DFT results

When CuF2 (P21/c) is measured, the formation enthalpy is -126.9 kcal/mol, or -1.834 eV/atom (298 K). When CuF2 (copper(II) fluoride) (Pnma, orthorhombic) is calculated with r²SCAN+U, the formation enthalpy is -1.8 eV/atom. We ran r²SCAN+U on fresnoite-type O8Rb2V3 and found that its ∂E_g/∂p is -27.0 meV/GPa, its calculated dE_g/d ln V is 0.85 eV, its calculated hydrostatic deformation potential of the lowest direct gap (dE/d ln V) is 0.87 eV, its d(log moment)/d(log volume) is 0.08 and its bulk modulus under hydrostatic loading is 31.3 GPa. When Al2S3 (aluminum sulfide) (C2/m, monoclinic) is calculated with r2SCAN, the volume is 18 Å³/atom. When AmCm3(PO4)4 (Cm, monoclinic) is calculated with r2SCAN, the M_tot is 0.00 μB per formula unit. We ran r2SCAN on La6Sn2CN (Fm-3m) and found that its NN La–N separation is 2.57 Å, its NN La–C separation is 2.59 Å and its NN La–Sn separation is 3.65 Å. We ran r2SCAN on AgF5RbY (C2/c, monoclinic) and found that its V_zz(Rb) is -4.50 ×10²¹ V/m², its rubidium electric field gradient (EFG) asymmetry parameter is 0.17, its unsigned quadrupole coupling constant (QCC) of Rb is 14.5 MHz, its highest NQR transition frequency for Rb is 7.30 MHz, its V_zz(Ag) is 7.97 ×10²¹ V/m² and its silver electric field gradient (EFG) asymmetry parameter is 0.24. When Co3Fe2 (R-3m, rhombohedral) is calculated with r²SCAN with spin–orbit coupling, the magnetocrystalline anisotropy energy per unit volume is -0.36 MJ/m³, the magnetic anisotropy energy (MAE) is -0.025 meV per magnetic atom and the spin magnetization is 2.33 T. We ran r²SCAN+rVV10 on Ba8As5F (I-4) and found that its m_e* is 0.51 m₀. When Pd3Ag7 (C2/m) is calculated with r2SCAN, the NN Pd–Ag separation is 2.82 Å and the nearest-neighbour Ag–Ag distance is 2.84 Å. We ran HSE06 on Bi2MnO6Y (P1, triclinic) and found that its calculated band-gap energy is 3.1 eV. When Ca3CuNi2O16P4 (C2/c, monoclinic) is calculated with r²SCAN+U, the Cu 3d orbital occupancy per atom is 9.2, the occupied Cu 3d band center relative to the valence band maximum is -3.49 eV, the Ni 3d orbital occupancy per atom is 8.2, the occupied Ni 3d band center relative to the valence band maximum is -2.54 eV, the P 3p orbital occupancy per atom is 1.0 and the occupied P 3p band center relative to the valence band maximum is -5.15 eV. When NiSr3 (Cmcm, orthorhombic) is calculated with r²SCAN+rVV10, the elastic stiffness constant C44 is 5.2 GPa, the elastic stiffness constant C55 is 11.2 GPa and the elastic stiffness constant C66 is 11.2 GPa. We ran r²SCAN+rVV10 on Cl7CsIn2Mg2 (R32, rhombohedral) and found that its volume is 36 Å³/atom. We ran r2SCAN on AcAg2BS4 (I222, orthorhombic) and found that its formation energy relative to the convex hull is 22 meV per atom, its cohesive energy of the solid is 4.43 eV/atom, its calculated density is 5.99 g/cm3 and its formation energy with SOC is -1.021 eV/atom. When YAgSi2 (Cmcm) is calculated with r2SCAN, the product of resistivity and electron mean free path along the least favourable axis is 26.5 ×10⁻¹⁶ Ω m². When BaCs2O7Ta2 (I4/mmm, tetragonal) is calculated with r²SCAN shifted to the HSE06 gap, the static index of refraction (electronic only) is 2.00, the electronic part of the relative permittivity (ε_el) is 4.00, the RI at 589 nm is 2.04, the long-wavelength birefringence is 0.036, the Δn(589 nm) is 0.035 and the Abbe no. is 32.